When p-type transport in K₂NaTlF₆ [Fm3̄m] is calculated with HSE06 with spin–orbit coupling (remark: The holes are so heavy that they may hop rather than move in bands, which the calculation assumes), the Seebeck coefficient at 600 K (doping 1e+18 per cm³) is 911 μV/K, the Seebeck coefficient at 600 K (doping 1e+19 per cm³) is 713 μV/K, the Seebeck coefficient at 600 K (doping 1e+20 per cm³) is 514 μV/K and the Seebeck coefficient at 600 K (doping 1e+21 per cm³) is 315 μV/K.